We ran r2SCAN on the (110) facet of InAl2As3 (indium aluminum arsenide) [#36] (12.3 Å thick film) and found that its ionization potential is 5.48 eV.
When a neutral missing Al atom (V_Al) in intermetallic Sc3RuGa2Al3 [#157] (27-atom supercell) is calculated with r2SCAN, the density of states within about 0.4 eV of the Fermi level is 0.559 states/eV per atom.
We ran r2SCAN on a Ga substitutional on Si (Ga_Si) in Al5Si (aluminum silicide) [#157] (1-in-12 replacement) and found that its change in volume per atom is 0.409 %.
We ran r2SCAN on a neutral missing S atom (V_S) (site 3 of 8) in Cd3ZnS4 (cadmium zinc sulfide) [#6] (32-atom cell, chemical potentials of the pure elements) and found that its formation energy is 3.11 eV.
We ran N12-SX on a neutral H vacancy in Cs2NaMnH6 [P-3m1] (30-atom cell) and found that its theoretical gap between filled and empty levels is 1.121 eV, its net spin moment of the cell is 9 μB and its largest spin moment on one atom is 4.180 μB.
When the (010) facet of Sc3SbSe2 [#15] (17.6 Å thick film) is calculated with HSE06, the theoretical band gap is 0.00 eV.
When the (100) facet of Hf2IrSi2 (hafnium iridium silicide) [#127] (9.3 Å thick film) is calculated with rev-vdW-DF2 (remark: doubtful), the density of states within about 0.2 eV of the Fermi level is 0.368 states/eV per atom.
We ran r2SCAN on a Ga substitutional on Sn (Ga_Sn) in PbSnS2 (lead tin sulfide) [#2] (1-in-8 replacement) (remark: doubtful: the cells may differ in a second way, such as a distortion that only some of them made, so their differences needn't come from the stated change) and found that its substitution energy is 0.25 eV.
We ran r2SCAN on the (100) surface of MgHg4Se5 [I-4m2] (6.5 Å film) and found that its ionization potential is 5.44 eV.
We ran HSE06 on a neutral missing N atom (V_N) (next to 4 Hf and 2 Ti) in HfZrTi2N4 (hafnium zirconium titanium nitride) [#123] (32-atom supercell) and found that its density of states within about 0.4 eV of the Fermi level is 0.345 states/eV per atom.
When HPbSeBr [#12] is calculated with HSE06, the theoretical widest gap near the Fermi level is 2.349 eV and the theoretical gap between filled and empty levels is 2.349 eV.
When a P substitutional on N (P_N) in chalcopyrite zinc tin nitride [#122] (1-in-16 replacement) is calculated with r2SCAN, the lattice constant a is 4.810 Å, the lattice constant c is 9.639 Å, the mean distance from the doped site to its 4 nearest neighbours is 2.323 Å and the change in volume per atom is 3.420 %.